Computed values

r²SCAN gives the Mg-Ir-Al compound Mg₁₇IrAl₁₁ (Cm) a product of resistivity and electron mean free path along the least favourable axis of 25.0 ×10⁻¹⁶ Ω m².
r²SCAN predicts that the W-Mo-Cr compound W₂Mo₅Cr (P2/m) has a product of resistivity and electron mean free path along the least favourable axis of 13.5 ×10⁻¹⁶ Ω m² and a spin polarization of the current of 0.0 %.
r²SCAN gives the Co-Ni compound Co₃Ni (Cmmm) a product of resistivity and electron mean free path along the least favourable axis of 7.59 ×10⁻¹⁶ Ω m² and a spin polarization of the current of 55 %.
r²SCAN gives the Er-Co-Sn compound ErCoSn (Pnma) a product of resistivity and electron mean free path along the least favourable axis of 43.7 ×10⁻¹⁶ Ω m².
r²SCAN predicts that TiTa2Si (Cmcm) has a product of resistivity and electron mean free path along the least favourable axis of 25.0 ×10⁻¹⁶ Ω m².
r²SCAN gives the thorium cobalt carbide ThCoC₂ (Amm2) a product of resistivity and electron mean free path along the least favourable axis of 24.9 ×10⁻¹⁶ Ω m².
r²SCAN gives the V-Ir-Al compound VIr₂Al₈ (Immm) a product of resistivity and electron mean free path along the least favourable axis of 103 ×10⁻¹⁶ Ω m².
r²SCAN gives the calcium silver silicide Ca₆AgSi₂ (Immm) a product of resistivity and electron mean free path along the least favourable axis of 114 ×10⁻¹⁶ Ω m² and a spin polarization of the current of 10 %.
r²SCAN gives the Dy-Cu-Sn compound DyCuSn (P6₃mc) a product of resistivity and electron mean free path along the least favourable axis of 136 ×10⁻¹⁶ Ω m².
r²SCAN predicts that the Ti-Rh-Zn compound TiRh₂Zn (P4/mmm) has a product of resistivity and electron mean free path along the least favourable axis of 50.0 ×10⁻¹⁶ Ω m².
r²SCAN predicts that the Ca-Ag-Al compound Ca₂Ag₃Al₂ (C2/m) has a product of resistivity and electron mean free path along the least favourable axis of 41.9 ×10⁻¹⁶ Ω m².
r²SCAN predicts that the Ca-Sc-Ni compound CaScNi₁₀ (Pmmm) has a product of resistivity and electron mean free path along the least favourable axis of 14.5 ×10⁻¹⁶ Ω m² and a spin polarization of the current of 19 %.
r²SCAN predicts that Fe2Pt (P63/mmc) has a product of resistivity and electron mean free path along the least favourable axis of 15.1 ×10⁻¹⁶ Ω m² and a spin polarization of the current of 73 %.
r2SCAN+rVV10 predicts that Bi₃Y₆SbTe₂ (C2/m) has a product of resistivity and electron mean free path along the least favourable axis of 27.5 ×10⁻¹⁶ Ω m².
r2SCAN+U gives Ni₂Ag₂AsO₆ (C2/m) a product of resistivity and electron mean free path along the least favourable axis of 73.8 ×10⁻¹⁶ Ω m² and a spin polarization of the current of 100 %.
r²SCAN predicts that Ca4LaPd2 (P21/m) has a product of resistivity and electron mean free path along the least favourable axis of 32.1 ×10⁻¹⁶ Ω m².